Calculated properties

We ran DFT (r2SCAN) on TaCoNi (Imma, no. 74) and found that its DOS within ~0.4 eV of EF is 1.097 states/eV per atom and its highest zone-center phonon frequency of the computed cell is 401.1 cm⁻¹.
We ran DFT-LDA on Ir2Si3 (P63/mmc, no. 194) and found that its DOS within ~0.2 eV of EF is 0.301 states/eV per atom.
When Ag3SbTe3 (R3c, no. 161) is calculated with hybrid DFT (HSE06), the electron effective mass is 0.32 m₀.
We ran rVV10 on Cr2AlGaS6 (Cm, no. 8) and found that its theoretical bandgap energy is 1.1 eV.
When NbB4 (Immm) (on the lattice of CrB4) is calculated with AM05, the theoretical bandgap energy is 0.0 eV.
We ran DFT-LDA on Cs2K2AuCl3 (P4/mmm, no. 123) and found that its longitudinal wave speed cL in a polycrystal is 2.784 km/s, its transverse wave speed cT in a polycrystalline solid is 1.439 km/s and its ΘD (elastic) is 146.7 K.
When Ga2STe2 (Imm2, no. 44) (at 6 GPa) is calculated with hybrid DFT (HSE06), the theoretical smallest valence-to-conduction band gap at the same k-point is 2.133 eV.
We ran DFT (r2SCAN) on Ba4In5GaSi2 (Imm2, no. 44) and found that its volume per atom is 33 Å³ per atom.
We ran r²SCAN+rVV10 on HgMg4SSe4 (R3m, no. 160) and found that its enthalpy of formation is -1.2 eV atom⁻¹.
We ran WC on MoSi2-type Au2Al (I4/mmm) (+1% biaxial strain in the (001) plane, other dimensions held) and found that its theoretical bandgap energy is 0.0 eV. In experiments on unstrained Au2Al (phase not stated), the band gap is 0 eV (metallic, no gap).
When ZrAg5 (Cmmm, no. 65) is calculated with DFT (PBEsol), the ΘD (elastic) is 229.0 K.
When Ba2MgO2I2 (I4/mmm, no. 139) is calculated with SevenNet-0 (machine-learned potential), the Hill-averaged shear modulus GH is 9.30 GPa, the E_Hill is 22.98 GPa, the single-crystal elastic constant C11 is 54.70 GPa, the single-crystal elastic constant C12 is 27.40 GPa, the single-crystal elastic constant C13 is 3.57 GPa and the single-crystal elastic constant C33 is 8.83 GPa.